Calculated properties

## trigonal gallium chromium molybdenum telluride (GaCrMoTe₄) (P3, No. 143)
r2SCAN+rVV10 results
remark: the magnetic order is undecided
net magnetic moment μ: 0.47 μ_B/atom

## monoclinic CuIn₂Ge₂N₅ (P2₁, No. 4)
r²SCAN results
net magnetic moment μ: 0.00 μ_B/atom